DFT results

crystal, system, method, remark, result
amorphous SiO₂ surface at a coverage of 4.1 F atoms per nm², "N atom (bonded to 2 C, and to Si of the surface) of intact adsorbed 1,2,4-triazole, adsorption density 0.69 nm⁻²", HSE06 ΔSCF on r2SCAN+rVV10 geometries, "its lab check passed, but had no case like this; one small patch, and a learned potential made the glass; the surface is metastable, as it has a lower form", "E_B(N 1s) (adsorbate-free surface E_vac = 0, calibrated to one experimental line) 406.53 eV"
"HfO₂ (amorphous, 6.7 surface OH per nm²)", "N atom (in C7H12HfNO; bonded to 2 C and Hf) of the adsorbed product of the step O-Hf(C5H5)(NMe2)2* + H2O → O-Hf(C5H5)(NMe2)(OH)* + HNMe2 (earlier: HfCp(NMe2)3 binds at O-H and loses NMe2 as HNMe2), adsorption density 0.84 nm⁻²", r2SCAN ΔSCF on r2SCAN+rVV10 geometries, "its lab check passed, but had no case like this; one small patch, and a learned potential made the glass; the product may have lower forms", "E_B(N 1s) (adsorbate-free surface E_vac = 0, calibrated to one experimental line) 401.99 eV"
(0001) face of beta-Si₃N₄ bearing 6.0 NH₂ and 6.0 NH species per square nanometre, "N atom (in Cl5H5HfN3Si2; bonded to 2 H and Hf; accepting an H bond from N) of the adsorbed product of the step Hf-N-H* + Si2Cl6 → Hf-N-Si(SiCl3)Cl2* + HCl (earlier: HfCl4 binds at N-H and loses Cl as HCl, then NH3 replaces the grafted group's Cl with NH2, releasing HCl (three times); SiCl3 = trichlorosilyl), adsorption density 0.67 nm⁻²", PBEsol ΔSCF on r2SCAN+rVV10 geometries, "its lab check passed, but had no case like this; the product may have lower forms", "E_B(N 1s) (adsorbate-free surface E_vac = 0, calibrated to one experimental line) 401.33 eV; N 1s relative binding energy (substrate line set to zero) 0.78 eV"